Simulation summary

* alpha-quartz SiO2 (P3221), interstitial O, charge 0, C1 symmetry, local vibrational mode: the 2nd highest of 2, mainly a stretch of Si-O, in a phonon gap: DFT (r2SCAN) (remark: its lab check passed, but had no case like this; may lie within the host's longitudinal optical band) harmonic vibrational frequency 891 1/cm
* 4H-SiC (P63mc), C on Si's site next to interstitial O, 4H polytype, charge 0, C1 symmetry, local vibrational mode: the highest of 6, an asymmetric C-O-Si stretch: DFT (r2SCAN) harmonic vibrational frequency 1228 1/cm, ¹⁸O-labelled mode wavenumber in the harmonic approximation (label replacing the ¹⁶O of the defect) 1188 1/cm, wavenumber ν̃ in the harmonic approximation (C-13 rather than C-12 at a site 1.41 Å away from the defect's O) 1213 1/cm
* OH/H-terminated Si(100)-(2×1) (one of each per dimer, all OH on the same side of the dimer row), band of the bend of OH bonded to Si (mixed with the motion of the slab's own bonds; 4 modes per cell), slab model with a cell area of 1.2 nm²: DFT (PBEsol) intensity-weighted band center in the harmonic approximation 890 1/cm
* β-Si3N4(0001) with surface densities of 6.0 nm⁻² for NH2 and 6.0 nm⁻² for NH, band of the bend of CH bonded to two C and Hf (mixed with the C-C stretch of CH bonded to two C and Hf; the highest in wavenumber of 5 such; one mode per cell) at the reacting site after the step N-H* + Hf(MeCp)2Me(OMe) → N-Hf(MeCp)2(OMe)* + CH4, slab model with a cell area of 1.5 nm²: DFT (PBEsol) (remark: such values missed their lab check in r2SCAN+rVV10; the product may have lower forms) harmonic frequency 1505 1/cm
* chlorinated α-Al2O3(0001), with 5.1 terminal Cl and 5.1 bridging OH per nm², band of the antisymmetric Al-O stretch of OH bonded to three Al (mixed with the skeletal bend at OH bonded to three Al; motion of the slab's own bonds; 7 modes per cell), slab model with a cell area of 1.4 nm²: rev-vdW-DF2 (remark: such values missed their lab check in r2SCAN+rVV10) intensity-weighted band center in the harmonic approximation 633 1/cm